Calculated properties

Compound, Symmetry, Case, Theory, Remark, Result
tetragonal Ti-Pt-Pd compound Ti2Pt9Pd, P4/mmm, -, r2SCAN meta-GGA, -, density of states within about 0.4 eV of the Fermi level 0.734 states/eV per atom
tetragonal GeSc4Se3, I4/mmm, "V_Ge (q = 0) defect, vs. pure elements, 32 atoms/cell", HSE06 hybrid DFT, doubtful: it includes the strain energy of another functional's geometry, defect formation energy 3.10 eV
monoclinic hafnium tin selenide (Hf2SnSe6), C2/m, "atomically thin sheet, 1-layer slab", HSE06+D3, -, cleavage energy 0.23 J/m²
cubic rubidium bismuth sulfide (Rb3BiS4), I-43m, -, DFT (PBEsol), -, volume 31.8 Å³ per atom
wurtz-kesterite Ag2S4SiZn, -, "Hg_Zn defect, 1/4 substitution", DFT-LDA, doubtful: it includes the strain energy of another functional's geometry, substitution energy 1.31 eV
monoclinic scandium hafnium nitride (ScHf5N6), C2/m, "Sc_Hf (q = 0) defect (site 1 of 3), vs. pure elements, 36 atoms/cell", r2SCAN meta-GGA, doubtful, defect formation energy -1.05 eV
cubic V-Mo-Mn compound V2MoMn, Fm-3m, "Fe_Mn defect, 1/8 substitution", HISS, -, density of states within about 0.4 eV of the Fermi level 0.510 states/eV per atom
tetragonal Ca-Pt-Cu-Ga compound Ca2Pt3CuGa4, P-4m2, "V_Ga (q = 0) defect (site 1 of 3), 30 atoms/cell", HSE06 hybrid DFT, -, density of states within about 0.4 eV of the Fermi level 0.390 states/eV per atom
tetragonal ordered CuIn0.5Al0.5Se2, I-42m, -, DFT (PBEsol), -, energy of formation -0.50 eV per atom
(110) monoclinic BK3P2 surface, C2/c, thickness t = 6.2 Å, HISS, -, electron affinity 1.35 eV
Ag4Cu, P4/nmm, "(100) surface, 11.4 Å film", EAM (force field), -, surface energy 1.04 J/m²
(11-20) hexagonal ordered Hf0.5Ti0.5N surface, P63/mmc, thickness t = 6.1 Å, DFT (PBEsol), -, density of states within about 0.2 eV of the Fermi level 0.421 states/eV per atom